compound & system & functional & remark & A$_{iso}$(¹³C) [MHz] & dipolar part of the ¹³C hyperfine interaction, (A∥ − A$_{iso}$)/2 [MHz] & net spin within the atom's Voronoi cell [electrons] & site-projected net spin of s character (PAW sphere) [electrons] & p-projected spin magnetization within the atom's PAW sphere [electrons] \\
\hline
4H-silicon carbide & O$_\text{i}$ center, 4H polytype, charge -1, spin 1/2, about Cs symmetry, nucleus: C with 4 Si at 1.88 to 1.89 Å, 4.47 Å from the atom with the most spin, mean of 2 alike & HSE06 hybrid DFT & this charge is never the stable one; probably depends on the cell's size & 24.9 & 1.06 & 0.013 & 0.004 & 0.005 \\